Computed values

With MS-PBEl, we obtain for a neutral Li vacancy (6-fold site) in Li₂SiTeO₆ (space group R3, No. 146) (simulation box of 70 atoms) a net spin moment of the cell of 1 μB and a largest spin moment on one atom of 0.090 μB.
With PBEsol, we obtain for Cl substituting for B in PdNi2B (space group Cmcm) (1 in 6) a density of states within about 0.4 eV of the Fermi level of 0.824 states/eV per atom.
With PBEsol+DMFT, we obtain for NbPd(110) (space group P4/mmm, No. 123) (thickness t = 7.9 Å) a largest lasting moment of a d shell in the paramagnet of 0.411 μB, a largest instantaneous moment of a d shell of 1.851 μB and a mass enhancement of the quasiparticles of 1.228.
With PBEsol, we obtain for NbMnNiAl (space group F4̄3m, No. 216) a volume of 13.0 Å³/atom.